Simulation summary

| Crystal | Symmetry | Case | Theory | Remark | Substitutional energy [eV] |
|---|---|---|---|---|---|
| Ta5W3 | P4/mmm | Zr substituting for Ta (site 3 of 3), 1 in 20 | MACE-MPA-0 (machine-learned potential) | - | 0.71 |
| AgCu2Al5 | No. 8 | Ge_Al (next to 3 Ag, 5 Al and 5 Cu), substitution level 1/15 | DFT (LDA) | doubtful: it includes the strain energy of another functional's geometry | 0.69 |
| La4GeTe3 | Cmmm | Al substituting for Ge, 1 in 4 | PET-OMAD-S (machine-learned potential) | - | 1.38 |
| In6PAs4Sb | No. 156 | Pb_In (site 4 of 6), substitution level 1/18 | rev-vdW-DF2 | doubtful: it includes the strain energy of another functional's geometry | 1.01 |
| WNi7 | No. 187 | Mn_Ni (site 3 of 3), substitution level 1/21 | vdW-DF-cx | doubtful: it includes the strain energy of another functional's geometry | 0.35 |
| Rh3NiZn4 | No. 123 | Ir_Rh (8-fold site), substitution level 1/12 | DFT (r2SCAN) | - | 0.50 |
| YScTa2O8 | No. 5 | N_O (site 4 of 4), substitution level 1/16 | AM05 | doubtful: it includes the strain energy of another functional's geometry | 5.15 |
| Tl3SCl | No. 12 | In_Tl (next to 3 S), substitution level 1/18 | r2SCAN+rVV10 | - | -0.06 |
| Ga8Te2Se5S | No. 1 | Cl_Te (site 2 of 2), substitution level 1/4 | DFT (LDA) | doubtful: it includes the strain energy of another functional's geometry | -0.49 |
| MgZr4N5 | No. 87 | C_N (next to 2 Mg and 4 Zr), substitution level 1/15 | SevenNet-0 (machine-learned potential) | - | 1.71 |
| Ti5Zn2Al | No. 139 | substitutional vanadium impurity at the titanium site (next to 4 Al and 8 Ti), substitution level 1/20 | hybrid DFT (HSE06) | - | 0.22 |
| antiperovskite La3AlN | Pm-3m | Ga substituting for Al, 1 in 8 | DFT (r2SCAN) | - | -0.36 |